DFT results

| compound | symmetry | case | theory | remark | result |
|---|---|---|---|---|---|
| SnTi2Ca2O8 | C2/m, No. 12 | - | HSE06 | - | E_form -2.89 eV atom⁻¹ |
| MoS3 | Imma | +2% biaxial strain in the (001) plane, other dimensions held | GFN1-xTB (tight binding) | - | average DOS within approximately ±0.2 eV of the Fermi level 0.497 states/eV per atom; strain energy 9.105 meV atom⁻¹; average in-plane stress (σ_xx + σ_yy)/2 (tensile > 0) 3.727 GPa |
| β-As2Te3 | - | (0001) in-plane biaxial strain of +1.6% | PET-OMAD-S+D3(BJ) (machine-learned potential) | - | strain energy 2.185 meV atom⁻¹; average in-plane stress (σ_xx + σ_yy)/2 (tensile > 0) 0.755 GPa |
| Ga2PdCuTi2 | P-6m2, No. 187 | - | r²SCAN | - | V/N 14.8 Å³ per atom |
| CdHgZn2S4 | I-4 | - | PBEsol | doubtful | static k value 11.7 |
| AgCo3NbTa | R3m, No. 160 | - | PBEsol | - | frequency of the lowest Γ-point optical mode (negative values denote imaginary frequencies) -95.66 cm⁻¹ |
| AgNiMg2 | Fm-3m, No. 225 | - | PBEsol | - | average DOS within approximately ±0.2 eV of the Fermi level 0.430 states/eV per atom; mean magnitude of the group velocity on the Fermi surface 7.960 10⁵ m/s; VRH shear modulus G 31.91 GPa; VRH Young's modulus 84.95 GPa; elastic constant C11 99.56 GPa; elastic constant C12 76.00 GPa |
| In2ScLuN4 | R-3m, No. 166 | - | DD-RSH-CAM | - | theoretical band gap 2.88 eV |
| Ir3RbCs2S6 | Cm, No. 8 | - | PBEsol | - | E_form -0.74 eV atom⁻¹ |
| RuRh5 | P4/mmm, No. 123 | - | MS-PBEl | - | theoretical band gap 0.00 eV |
| Pd5Ge7 | I4mm, No. 107 | - | SevenNet-l3i5 (machine-learned potential) | - | bulk modulus B_0 110 GPa |
| La2Mg3Ba | P4/mmm, No. 123 | uniaxial strain ε = -1.5% along [110] | PBEsol | without LO-TO splitting | highest Γ-point phonon frequency 208 cm⁻¹ |
| ZrAg2Cl6 | R-3, No. 148 | - | PET-MAD-S 1.6 (machine-learned potential) | - | V/N 25.5 Å³ per atom |
| PoAlGaSe4 | I-4, No. 82 | - | r²SCAN | - | static k value 13.9 |
| GeBi2Te4 | R-3m | -1% uniaxial strain along [0001] | r2SCAN+rVV10 | - | strain averaged over the two transverse directions 0.214 % |
| Mo2Sn2CGe3 | Pmm2, No. 25 | - | HSE06 | doubtful: it relaxed to a cell whose proportions differ from the given one's by over 8% | E_form 0.76 eV atom⁻¹ |
| NbPtIn | F-43m | - | PBEsol on HSE06 bands with spin–orbit coupling | - | μ_n (directional avg., T = 300 K) 794.3 cm2/V·s; directionally averaged hole mobility at 300 K 866.8 cm2/V·s |
| L12 Co3Nb | Pm-3m, No. 221 | - | r²SCAN | - | average DOS within approximately ±0.2 eV of the Fermi level 0.747 states/eV per atom; mean magnitude of the group velocity on the Fermi surface 2.993 10⁵ m/s; Drude plasma energy ħω_p averaged over directions 4.673 eV; direction-averaged ρλ 9.925 10⁻¹⁶ Ω m² |
| Ga3AlP3As | Cm | - | PBEsol | - | E_form -0.42 eV atom⁻¹ |
| ZrRu2In | Fm-3m | - | PET-OMat-S (machine-learned potential) | - | VRH shear modulus G 72.30 GPa; VRH Young's modulus 189.9 GPa; elastic constant C11 258.1 GPa; elastic constant C12 125.4 GPa; elastic constant C44 76.55 GPa; Poisson's ratio ν_H in the Hill approximation 0.313 |
| Ir4N | Pm-3m | on the lattice of Co4N | r²SCAN | - | theoretical band gap 0.00 eV |
| Sn2BaGe2 | I4/mmm, No. 139 | - | PBEsol | - | (ρλ)_c 23.77 10⁻¹⁶ Ω m² |
| Fr2BiP2 | Fmmm | - | HSE06 | - | theoretical band gap 0.66 eV |
| Al2CuAgTe4 | I-4, No. 82 | (100) in-plane biaxial strain of +1% | PBEsol | doubtful | one-third of the trace of the high-frequency dielectric tensor 9.807; mean long-wavelength refractive index 3.132 |
| MgBaOPo | P63mc, No. 186 | (0001) biaxial strain, ε_∥ = +3%, ε_⊥ = 0 | HSE06 | - | avg. NN distance r_NN 2.359 Å; smallest first-neighbour distance of oxygen 1.894 Å; longest O–X distance (X = first-shell neighbor) 1.894 Å |
| Zn5Sr | P6/mmm, No. 191 | at the lattice parameters of SrPt5 | vdW-DF-cx | - | average DOS within approximately ±0.2 eV of the Fermi level 0.370 states/eV per atom |
| KCsTeBr4I2 | I-4m2, No. 119 | - | r²SCAN | - | V/N 39.6 Å³ per atom |
| BiZnTe | Pmn21, No. 31 | at the lattice parameters of NiBiTe | HSE06 | doubtful | average DOS within approximately ±0.2 eV of the Fermi level 0.335 states/eV per atom |
| LuBaO6Br | P312, No. 149 | - | r2SCAN+D4 | - | frequency of the lowest Γ-point optical mode (negative values denote imaginary frequencies) 29.45 cm⁻¹; one-third of the trace of the high-frequency dielectric tensor 3.573; mean long-wavelength refractive index 1.890 |
| BeO2 | Pa-3, No. 205 | (001) in-plane biaxial strain of +1% | r²SCAN | - | V/N 6.6 Å³ per atom |
| PbSbO2I | I4mm, No. 107 | - | PBEsol | without LO-TO splitting | highest Γ-point phonon frequency 390 cm⁻¹ |
| hcp Ti | - | (10-10) biaxial strain, ε_∥ = +2.4%, ε_⊥ = 0 | PBEsol | - | average DOS within approximately ±0.2 eV of the Fermi level 1.199 states/eV per atom; mean magnitude of the group velocity on the Fermi surface 2.589 10⁵ m/s; strain energy 16.17 meV atom⁻¹; average in-plane stress (σ_xx + σ_yy)/2 (tensile > 0) 6.012 GPa |